Computed values

With MACE-MPA-0 (machine-learned potential), we obtain for Pb2TiRuO6 (Pmm2) (+0.8% biaxial strain in the (001) plane) an average volume per atom of 12.9 Å³ per atom.

Calculations on Ba2ZrTiO6 (P4mm) (-2% biaxial strain in the (110) plane) with PBEsol yield an average volume per atom of 13.3 Å³ per atom.

Experimentally, unstrained SiC (3C, F-43m) has a hole mass of 0.45 m_e. With WC, we obtain for zinc-blende silicon carbide (+2.4% axial strain in the [001] direction) a harmonic mean of the directional hole effective masses of 0.497 m_0, a strain energy per atom of 5.711 meV per atom and a uniaxial normal stress (compression negative) of 7.955 GPa.

Calculations on copper(II) selenide (P4/nmm, No. 129) with vdW-DF-cx yield a N(E) within ~0.2 eV of E_F of 0.709 states/eV per atom, a mean Fermi speed of 4.317 10⁵ m/s and a ΔE (vs. P63/mmc phase) of -6.14 meV per atom.